DFT results

We ran PET-OMAD-S (machine-learned potential) on Cd1 Hg2 Te3 (space group #5) (uniaxial [100] strain of +1.5%, laterally clamped) and found that its elastic strain energy is 1.002 meV atom⁻¹ and its uniaxial stress (tension positive) is 0.702 GPa. When kesterite-type Cu2ZnSnSe4 ((001)-plane biaxial strain: +0.75%) is calculated with PET-OMAD-S+D3(BJ) (machine-learned potential), the elastic strain energy is 0.461 meV atom⁻¹ and the direction-averaged in-plane stress σip (positive for tension) is 0.454 GPa. We ran WC on LaCuOS (space group P4/nmm) (-3% uniaxial strain along [110]) and found that its elastic strain energy is 6.233 meV atom⁻¹ and its uniaxial stress (tension positive) is -4.085 GPa. When ordered Ge0.25Si0.75 (space group #156) ((0001)-plane biaxial strain: -1.2%) is calculated with GFN1-xTB (tight binding), the elastic strain energy is 3.673 meV atom⁻¹ and the direction-averaged in-plane stress σip (positive for tension) is -2.227 GPa. When Ge2 In2 O7 (space group #227) ((110)-plane biaxial strain: -1%) is calculated with MACE-MPA-0 (machine-learned potential), the elastic strain energy is 2.065 meV atom⁻¹ and the direction-averaged in-plane stress σip (positive for tension) is -3.083 GPa. We ran PET-OMAD-S (machine-learned potential) on Ni1 Pt1 Te2 (space group #160) ((0001)-plane biaxial strain: -1.6%) and found that its elastic strain energy is 4.519 meV atom⁻¹ and its direction-averaged in-plane stress σip (positive for tension) is -2.088 GPa. When beta-AlNi ((111)-plane biaxial strain: +1.5%) is calculated with PET-MAD-S 1.6 (machine-learned potential), the elastic strain energy is 5.524 meV atom⁻¹ and the direction-averaged in-plane stress σip (positive for tension) is 4.913 GPa. We ran rev-vdW-DF2 on As1 I3 (space group #148) (-1.6% axial strain in the [1-100] direction) and found that its elastic strain energy is 1.028 meV atom⁻¹ and its uniaxial stress (tension positive) is -0.540 GPa. When Mn2FeCo (space group P4/mmm) (+2% uniaxial strain along [001], other dimensions held) is calculated with MEAM (force field), the elastic strain energy is 3.052 meV atom⁻¹ and the uniaxial stress (tension positive) is 4.066 GPa. We ran rigid-ion Morse (force field) on Ge1 O6 Si2 (space group #21) (+3% biaxial strain in (100), no Poisson relaxation) and found that its elastic strain energy is 23.44 meV atom⁻¹ and its direction-averaged in-plane stress σip (positive for tension) is 7.997 GPa. When ordered Hf0.25Ti0.75Si (space group #6) ((001)-plane biaxial strain: +2%) is calculated with MACE-MPA-0 (machine-learned potential), the elastic strain energy is 9.255 meV atom⁻¹ and the direction-averaged in-plane stress σip (positive for tension) is 4.751 GPa. We ran PBE on ordered In0.5Ga0.5P0.5As0.5 (space group #160) (+1.5% biaxial strain in (0001), no Poisson relaxation) and found that its elastic strain energy is 4.758 meV atom⁻¹ and its direction-averaged in-plane stress σip (positive for tension) is 2.039 GPa. We ran PET-MAD-S 1.6 (machine-learned potential) on HfTi2C3 (space group C2/m) (+2% uniaxial strain along [100], other dimensions held) and found that its elastic strain energy is 5.930 meV atom⁻¹ and its uniaxial stress (tension positive) is 8.611 GPa. We ran PET-MAD-S 1.6 (machine-learned potential) on galena (PbS) (space group Fm-3m) (+1.6% uniaxial strain along [001]) and found that its elastic strain energy is 2.466 meV atom⁻¹ and its uniaxial stress (tension positive) is 1.810 GPa. When HfTi2N3 (space group P-3m1) (+1.6% biaxial strain in the (11-20) plane) is calculated with MACE-MPA-0 (machine-learned potential), the elastic strain energy is 7.787 meV atom⁻¹ and the direction-averaged in-plane stress σip (positive for tension) is 7.390 GPa. We ran PET-OMAD-S (machine-learned potential) on ordered Ga0.5Al0.5N (space group #156) ((0001)-plane biaxial strain: +2%) and found that its elastic strain energy is 11.42 meV atom⁻¹ and its direction-averaged in-plane stress σip (positive for tension) is 8.105 GPa. We ran PET-OMAD-S (machine-learned potential) on Hf1 O6 Si1 Sn1 (space group #3) (+3% axial strain in the [010] direction) and found that its elastic strain energy is 2.224 meV atom⁻¹ and its uniaxial stress (tension positive) is 1.237 GPa. We ran PET-OMat-S (machine-learned potential) on Pt2GaBi (space group Pmmn) (-2% biaxial strain in the (001) plane) and found that its elastic strain energy is 6.883 meV atom⁻¹ and its direction-averaged in-plane stress σip (positive for tension) is -2.668 GPa. When zinc-blende GaAs (space group #216) ((001)-plane biaxial strain: +3%) is calculated with SevenNet-0 (machine-learned potential), the elastic strain energy is 10.72 meV atom⁻¹ and the direction-averaged in-plane stress σip (positive for tension) is 2.366 GPa. We ran rev-vdW-DF2 on CdGeSb2Se5 (space group P3m1) (+1% biaxial strain in the (0001) plane) and found that its elastic strain energy is 1.328 meV atom⁻¹ and its direction-averaged in-plane stress σip (positive for tension) is 0.899 GPa. We ran LDA on ferroelectric LiTaO3 (space group R3c) (+1% uniaxial strain along [11-20], other dimensions held) and found that its elastic strain energy is 0.765 meV atom⁻¹ and its uniaxial stress (tension positive) is 2.419 GPa. When ordered Zr0.25Ti0.75Si0.5Ge0.5 (space group #6) ((010)-plane biaxial strain: -0.8%) is calculated with MACE-MPA-0 (machine-learned potential), the elastic strain energy is 1.804 meV atom⁻¹ and the direction-averaged in-plane stress σip (positive for tension) is -2.263 GPa. When L11 PtCu (space group #166) (+1% axial strain in the [0001] direction) is calculated with PET-OMat-S (machine-learned potential), the elastic strain energy is 0.926 meV atom⁻¹ and the uniaxial stress (tension positive) is 2.228 GPa. When Ba2 Li1 O4 Sc1 (space group #123) ((001)-plane biaxial strain: -0.5%) is calculated with MACE-MPA-0 (machine-learned potential), the elastic strain energy is 0.483 meV atom⁻¹ and the direction-averaged in-plane stress σip (positive for tension) is -0.887 GPa. We ran MACE-MPA-0+D3(BJ) (machine-learned potential) on andalusite (Al2SiO5) (uniaxial [001] strain of +4.5%, laterally clamped) and found that its elastic strain energy is 21.21 meV atom⁻¹ and its uniaxial stress (tension positive) is 13.44 GPa. When tetragonal perovskite BaTiO3 (+2% biaxial strain in (110), no Poisson relaxation) is calculated with BLYP (remark: doubtful: it relaxed to a cell whose proportions differ from the given one's by over 8%), the elastic strain energy is 6.874 meV atom⁻¹ and the direction-averaged in-plane stress σip (positive for tension) is 3.931 GPa. We ran MACE-MPA-0+D3(BJ) (machine-learned potential) on Al3 As1 In3 Sb5 (space group #25) ((001)-plane biaxial strain: +2%) and found that its elastic strain energy is 4.098 meV atom⁻¹ and its direction-averaged in-plane stress σip (positive for tension) is 1.059 GPa. We ran GFN1-xTB (tight binding) on Co4GeSi3 (space group R3) (+1% biaxial strain in the (0001) plane) and found that its elastic strain energy is 1.893 meV atom⁻¹ and its direction-averaged in-plane stress σip (positive for tension) is 2.510 GPa. We ran GFN1-xTB (tight binding) on ordered Ga0.125Al0.875As (space group #12) (uniaxial [100] strain of -2.25%, laterally clamped) (remark: doubtful: it relaxed to a cell whose proportions differ from the given one's by over 8%) and found that its elastic strain energy is 3.860 meV atom⁻¹ and its uniaxial stress (tension positive) is -3.985 GPa. We ran PET-OMat-S (machine-learned potential) on Co3 Mn3 Pt2 (space group #115) (+1% axial strain in the [001] direction) and found that its elastic strain energy is 0.678 meV atom⁻¹ and its uniaxial stress (tension positive) is 1.630 GPa. We ran SevenNet-l3i5+D3(BJ) (machine-learned potential) on Sn4S7Se (space group Pm) (+3% uniaxial strain along [100]) and found that its elastic strain energy is 5.738 meV atom⁻¹ and its uniaxial stress (tension positive) is 2.581 GPa. We ran LDA on chalcopyrite CuBS2 ((001)-plane biaxial strain: +0.5%) and found that its elastic strain energy is 0.420 meV atom⁻¹ and its direction-averaged in-plane stress σip (positive for tension) is 0.991 GPa.